With r2SCAN + transition-state theory with r2SCAN vibrations, we obtain for scandium silicide (ScSi) [Cmcm] (0.2 atomic percent excess silicon) (remark: this method missed its lab check on diffusion in compounds; a lower path may exist) a Arrhenius activation energy at 300 °C of the net-transport (not tracer) diffusivity of Sc (along a) of 2.13 eV, a log10 of the net-transport (not tracer) diffusivity of Sc in cm²/s at 100 °C (along a) of -34.2, a log10 of the net-transport (not tracer) diffusivity of Sc in cm²/s at 300 °C (along a) of -24.2, a log10 of the net-transport (not tracer) diffusivity of Sc in cm²/s at 400 °C (along a) of -21.4, a prefactor of the net-transport (not tracer) diffusivity of Sc (along a) of 4e-06 cm²/s and an activation volume of the net-transport (not tracer) diffusivity of Sc (along a) of 1.29 atomic volumes.